Calculated properties

Q: What does r2SCAN on r2SCAN+rVV10 geometries give for a free-standing (101) film of 8 cation layers cut from polar orthorhombic (Pca21) HfO2 (polar axis c, 1×2 cell, with 3 × (F⁻ added on the positive face and O replaced by F on the negative face) per 73 Å² cell) (remark: not checked against measurements; includes the effect of the field from its faces' net charge; the bare film is only metastable)?
A: The formation energy per surface charge pair from the bare film and HF, with H2O as byproduct (negative values are favorable) is -3.611 eV.

Task: estimate the r2SCAN+rVV10 result for a free-standing (101) film of 8 cation layers cut from polar orthorhombic (Pca21) ZrO2 (polar axis c, with 1 × (O added as a peroxide) on each face per 37 Å² cell) (remark: not checked against measurements; includes the effect of the field from its faces' net charge; the bare film is only metastable; it may have no barrier to the lower form; only metastable).
Answer: surface peroxide formation energy E_f per extra O atom (bare slab reference, O2 reservoir, negative if favorable) -0.061 eV